Calculated properties

r2SCAN+rVV10 run on hydroxylated monoclinic ZrO2(-111), with 4.5 bridging OH per nm², O atom (bonded to 2 H, and to Zr of the surface; donating an H bond to O) of intact adsorbed H2O, coverage 0.75 per nm² (remark: a bond of the surface opens) finished: d_min(O–H) = 0.96 angstrom, longest O–H bond length = 1.04 angstrom, adsorbate–surface O–Zr bond length = 2.26 angstrom, H···O distance of the donated hydrogen bond = 1.48 angstrom, height h above the top non-H atom of the adsorbate-free slab = 0.9 angstrom